First-principles data

Crystal; Case; Functional; Remark; Result
elementary step CH₃CHCHCH₂* + * → CH₂CHCHCH₂* + H* on Ru(0001); -; rev-vdW-DF2; -; "length of the breaking C-H bond in the transition state 1.47 Å; magnitude of the TS imaginary frequency with the slab atoms held fixed 853 cm⁻¹; q_ads(TS), net Bader charge -0.41 e; ΔZPE‡ (forward) -0.16 eV"
the reaction (Cp)* + O* → cyclo[CCHCHCHCH]* + OH* on Mo(321); -; rev-vdW-DF2; -; "length of the breaking C-H bond in the transition state 1.55 Å; H-O bond length in the transition state (forming bond) 1.20 Å; magnitude of the TS imaginary frequency with the slab atoms held fixed 1367 cm⁻¹; q_ads(TS), net Bader charge -1.43 e; ΔZPE‡ (forward) -0.12 eV"
reaction cyclo[CH2CH2CHCHCH]* → CpH* + H* on Si-terminated hexagonal MoSi2(10-11); -; rev-vdW-DF2; -; "length of the breaking C-H bond in the transition state 1.53 Å; magnitude of the TS imaginary frequency with the slab atoms held fixed 1072 cm⁻¹; q_ads(TS), net Bader charge -0.89 e; ΔZPE‡ (forward) -0.21 eV"
reaction (EtCp)* → cyclo[C(CHCH3)CHCHCHCH]* + H* on Ni-terminated δ-Ni2Si(100) (axes b < a < c); -; rev-vdW-DF2; -; "length of the breaking C-H bond in the transition state 1.67 Å; magnitude of the TS imaginary frequency with the slab atoms held fixed 752 cm⁻¹; q_ads(TS), net Bader charge -0.40 e; ΔZPE‡ (forward) -0.17 eV"
the reaction CH3NCH2* → CH3NCH* + H* on Cu(111); -; rev-vdW-DF2; -; "length of the breaking C-H bond in the transition state 1.57 Å; magnitude of the TS imaginary frequency with the slab atoms held fixed 997 cm⁻¹; q_ads(TS), net Bader charge -0.33 e; ΔZPE‡ (forward) -0.20 eV"
the reaction RhCp(CO)2* → Rh(cyclo[CCHCHCHCH])(CO)2* + H* on Rh(111) precovered with 5.7 NH per nm²; 1.57 nm² cell; rev-vdW-DF2; -; "length of the breaking C-H bond in the transition state 1.67 Å; magnitude of the TS imaginary frequency with the slab atoms held fixed 774 cm⁻¹; q_ads(TS), net Bader charge -0.60 e; ΔZPE‡ (forward) -0.21 eV"
surface reaction Ir(acac)2(ads) + O(ads) → Ir(CH₃C(O)CC(CH₃)O)(acac)(ads) + OH(ads) on Ir(111); acac: acetylacetonate; rev-vdW-DF2; the barrier may be too low, as DFT didn't follow the whole path; "length of the breaking C-H bond in the transition state 1.62 Å; H-O bond length in the transition state (forming bond) 1.07 Å; magnitude of the TS imaginary frequency with the slab atoms held fixed 194 cm⁻¹; q_ads(TS), net Bader charge -0.98 e; ΔZPE‡ (forward) -0.15 eV"
the reaction CH3CO* → CH2CO* + H* on Ni(111); -; rev-vdW-DF2; -; "length of the breaking C-H bond in the transition state 1.57 Å; magnitude of the TS imaginary frequency with the slab atoms held fixed 904 cm⁻¹; q_ads(TS), net Bader charge -0.54 e; ΔZPE‡ (forward) -0.15 eV"
elementary step CH₃CH₂C(O)CCHCHCH* + * → CH₃CH₂C(O)CCHCHC* + H* on Co(0001); -; rev-vdW-DF2; -; "length of the breaking C-H bond in the transition state 1.66 Å; magnitude of the TS imaginary frequency with the slab atoms held fixed 758 cm⁻¹; q_ads(TS), net Bader charge -1.40 e; ΔZPE‡ (forward) -0.12 eV"
dissociation of CH₃C* into CH₂C* and H* on N-terminated ε-TaN(101̄1); -; rev-vdW-DF2; "the barrier may be too low, as DFT didn't follow the whole path; the saddle is mainly another motion than the bond's breaking"; "length of the breaking C-H bond in the transition state 2.89 Å; magnitude of the TS imaginary frequency with the slab atoms held fixed 77 cm⁻¹; q_ads(TS), net Bader charge -1.37 e; ΔZPE‡ (forward) -0.14 eV"
dissociation of adsorbed CH₃CH(CH₃)O into adsorbed CH₃C(CH₃)O and H on the N/Ti-terminated TiN(100) surface; -; rev-vdW-DF2; -; "length of the breaking C-H bond in the transition state 2.51 Å; magnitude of the TS imaginary frequency with the slab atoms held fixed 77 cm⁻¹; q_ads(TS), net Bader charge -0.60 e; ΔZPE‡ (forward) -0.18 eV"